Ir<sub>5</sub>Ge<sub>7</sub> in I4mm, #107, neutral V<sub>Ge</sub> (site 2 of 3), 36-atom cell; vdW-DF-cx; DOS near E<sub>F</sub> (about ±0.4 eV): 0.415 states/eV per atom
Au<sub>2</sub>Nb<sub>3</sub> in I4/mmm, #139, As<sub>Au</sub>, 1 in 10; HSE06; DOS near E<sub>F</sub> (about ±0.4 eV): 0.447 states/eV per atom
SnTiZr<sub>2</sub> in P4/mmm, #123, neutral Ti<sub>Sn</sub>, 32-atom cell; HISS; DOS near E<sub>F</sub> (about ±0.4 eV): 0.807 states/eV per atom
Sc<sub>4</sub>SbTe<sub>3</sub> in Cmmm, #65; PBEsol; DOS near E<sub>F</sub> (about ±0.4 eV): 0.631 states/eV per atom
Rh<sub>7</sub>Yb<sub>4</sub>Sb<sub>6</sub> in Im-3m, #229, In<sub>Sb</sub>, 1 in 24; BEEF-vdW; DOS near E<sub>F</sub> (about ±0.4 eV): 0.418 states/eV per atom
PdGaAl in I4mm, Sn substituting for Ga, 1 in 9; HSE06; DOS near E<sub>F</sub> (about ±0.4 eV): 0.190 states/eV per atom
PdRh<sub>3</sub>Y<sub>4</sub> in P4/mmm, #123, neutral Rh<sub>Pd</sub>, 32-atom cell; rev-vdW-DF2; DOS near E<sub>F</sub> (about ±0.4 eV): 0.521 states/eV per atom
MoWC in P-3m1, #164, neutral V<sub>C</sub>, 24-atom cell; HSE06; DOS near E<sub>F</sub> (about ±0.4 eV): 0.371 states/eV per atom
Au<sub>3</sub>BaSi in I4mm, #107, Pt<sub>Au</sub> (9-fold site), 1 in 15; HSE06; DOS near E<sub>F</sub> (about ±0.4 eV): 0.346 states/eV per atom
Sn<sub>6</sub>Fe<sub>4</sub>Y in I-42m, #121; BEEF-vdW; DOS near E<sub>F</sub> (about ±0.4 eV): 0.764 states/eV per atom; spin polarization P close to the Fermi level: -27.11 %; maximum local spin moment: 2.115 μB
Cu<sub>5</sub>Sc in F-43m, #216, neutral V<sub>Cu</sub> (16-fold site), 48-atom cell; optB86b-vdW (remark: doubtful: a label or description may not fit the structure that was computed); DOS near E<sub>F</sub> (about ±0.4 eV): 0.514 states/eV per atom
Al<sub>5</sub>Sc<sub>4</sub>Ba in P4/mmm, #123, Zn<sub>Al</sub> (site 3 of 3), 1 in 20; HSEsol; DOS near E<sub>F</sub> (about ±0.4 eV): 0.446 states/eV per atom
Zn<sub>7</sub>Ir<sub>5</sub>Sr in C2, #5, Mg<sub>Zn</sub> (next to 4 Ir and 6 Zn), 1 in 14; r2SCAN; DOS near E<sub>F</sub> (about ±0.4 eV): 0.528 states/eV per atom
IrBa<sub>2</sub>O<sub>4</sub> in I4/mmm, #139, Cs<sub>Ba</sub>, 25% Cs; HSE06; DOS near E<sub>F</sub> (about ±0.4 eV): 0.269 states/eV per atom
Al<sub>11</sub>Co in P-3m1, #164, neutral B<sub>i</sub>, 48-atom cell; optB86b-vdW; DOS near E<sub>F</sub> (about ±0.4 eV): 0.466 states/eV per atom; spin polarization P close to the Fermi level: -8.52 %; maximum local spin moment: 0.552 μB
AlZrSr<sub>2</sub>O<sub>6</sub> in Fm-3m, #225; OFR2; DOS near E<sub>F</sub> (about ±0.4 eV): 0.482 states/eV per atom
4Ha-NbSe<sub>2</sub>, Zn<sub>Nb</sub> (site 1 of 3), 6.25% Zn; HSE06+D3(BJ) (remark: doubtful: the cell isn't fully relaxed); DOS near E<sub>F</sub> (about ±0.4 eV): 0.457 states/eV per atom
Ni<sub>3</sub>C in R-3c, #167, Ta<sub>Ni</sub>, 4.17% Ta; BLYP; DOS near E<sub>F</sub> (about ±0.4 eV): 0.586 states/eV per atom
Nb7S12 in C2/m; r²SCAN+D3(BJ); DOS near E<sub>F</sub> (about ±0.4 eV): 0.520 states/eV per atom
PbPdYb in P-62m, #189, Zr<sub>Yb</sub>, 1 in 9; r2SCAN (remark: doubtful: the average over energy may be far from the value at the Fermi level itself, and can even change the other way); DOS near E<sub>F</sub> (about ±0.4 eV): 4.104 states/eV per atom
Sn<sub>2</sub>Ag<sub>6</sub>Sr in P4/mmm, #123, Cu<sub>Ag</sub> (14-fold site), 1 in 24; PBEsol; DOS near E<sub>F</sub> (about ±0.4 eV): 0.300 states/eV per atom
ZnAuY<sub>2</sub> in P4/mmm, #123, neutral Y<sub>Zn</sub>, 32-atom cell; LDA; DOS near E<sub>F</sub> (about ±0.4 eV): 0.932 states/eV per atom
MgRh3In2 in P4/mmm, Pb substituting for In, 1 in 8; PBEsol (remark: doubtful: the average over energy may be far from the value at the Fermi level itself, and can even change the other way); DOS near E<sub>F</sub> (about ±0.4 eV): 0.304 states/eV per atom
InAgAu in I4mm, #107, neutral V<sub>In</sub>, 27-atom cell; PBEsol; DOS near E<sub>F</sub> (about ±0.4 eV): 0.319 states/eV per atom